{"compound": "Na2ZnSnSe4", "space_group": "Fmm2", "method": "GGA-PBEsol", "hole eff. mass (directional harmonic avg.) [m_e]": 0.660, "ΔE relative to the I-42m ordered structure (100% unlike pairs) [meV atom⁻¹]": 18.66}
{"compound": "Zr3GeO8", "space_group": "I-42m", "system": "at 3 GPa", "method": "GGA-PBEsol", "hole eff. mass (directional harmonic avg.) [m_e]": 1.856}
{"compound": "KCNS", "space_group": "Pbcm", "system": "+1% uniaxial strain along [100]", "method": "LDA", "remark": "doubtful", "hole eff. mass (directional harmonic avg.) [m_e]": 1.293}
{"compound": "Na2SiSe3", "space_group": "Cmc2_1", "method": "EV93", "hole eff. mass (directional harmonic avg.) [m_e]": 1.154}
{"compound": "BaHSeI", "space_group": "P6_3mc", "system": "on the lattice of BaHSI", "method": "PBEsol+D3(BJ)", "remark": "doubtful", "hole eff. mass (directional harmonic avg.) [m_e]": 1.935}
{"compound": "C5H5Cl3Ti", "space_group": "P2_1/m", "system": "at 2 GPa", "method": "r2SCAN+D3(BJ)", "remark": "doubtful", "hole eff. mass (directional harmonic avg.) [m_e]": 3.977}
{"compound": "SrCuSF", "space_group": "P4/nmm", "method": "LDA", "remark": "doubtful", "hole eff. mass (directional harmonic avg.) [m_e]": 0.814}
{"compound": "In2Al2B3N7", "space_group": "Imm2", "method": "TASK", "remark": "doubtful", "hole eff. mass (directional harmonic avg.) [m_e]": 0.769}
{"compound": "Mo2OsTe4", "space_group": "P-1", "method": "r²SCAN", "hole eff. mass (directional harmonic avg.) [m_e]": 0.564}
{"compound": "ordered Mg0.75Hg0.25Se", "space_group": "Pmm2", "system": "on the lattice of Cd3HgSe4", "method": "GGA-PBEsol", "remark": "doubtful", "hole eff. mass (directional harmonic avg.) [m_e]": 0.713}
{"compound": "Al2SSe2", "space_group": "I4_1md", "system": "at 1 GPa", "method": "GGA-PBEsol", "hole eff. mass (directional harmonic avg.) [m_e]": 0.453}
{"compound": "C18H10Cl2O2S2", "space_group": "P-1", "method": "r2SCAN+D3(BJ)", "remark": "doubtful", "hole eff. mass (directional harmonic avg.) [m_e]": 5.841}
{"compound": "C20H8S2", "space_group": "P21/c", "system": "at 6 GPa", "method": "rVV10", "hole eff. mass (directional harmonic avg.) [m_e]": 8.982}
{"compound": "ordered Si0.5Ge0.5S2", "space_group": "I-4", "system": "-2% biaxial strain in the (100) plane", "method": "LDA", "hole eff. mass (directional harmonic avg.) [m_e]": 1.085}
{"compound": "ordered AgCl0.5I0.5", "space_group": "P3m1", "method": "r²SCAN", "hole eff. mass (directional harmonic avg.) [m_e]": 0.608}
{"compound": "Cs2NaBiBr6", "space_group": "Fm-3m", "method": "WC", "hole eff. mass (directional harmonic avg.) [m_e]": 1.847}
{"compound": "Hf3Si3N8", "space_group": "C2", "method": "AM05", "remark": "doubtful", "hole eff. mass (directional harmonic avg.) [m_e]": 1.373}
{"compound": "K5LiSbAs", "space_group": "R3m", "method": "HSE", "remark": "doubtful", "hole eff. mass (directional harmonic avg.) [m_e]": 1.201}
{"compound": "InBiNb2O8", "space_group": "I-4", "method": "GGA-PBEsol", "hole eff. mass (directional harmonic avg.) [m_e]": 1.597}
{"compound": "ordered Cd0.125Zn0.875Se", "space_group": "P3m1", "method": "r²SCAN", "hole eff. mass (directional harmonic avg.) [m_e]": 0.481}
{"compound": "delafossite AgInO2", "system": "-1% biaxial strain in the (11-20) plane", "method": "GAM", "remark": "doubtful", "hole eff. mass (directional harmonic avg.) [m_e]": 1.717}
{"compound": "C4H7I2NS2", "space_group": "Cc", "method": "MS-PBEl", "remark": "doubtful", "hole eff. mass (directional harmonic avg.) [m_e]": 4.010}
{"compound": "GaBPAs", "space_group": "R3m", "method": "r²SCAN", "hole eff. mass (directional harmonic avg.) [m_e]": 0.220}
{"compound": "CdZn7S5Se3", "space_group": "P3m1", "method": "r²SCAN", "hole eff. mass (directional harmonic avg.) [m_e]": 0.461}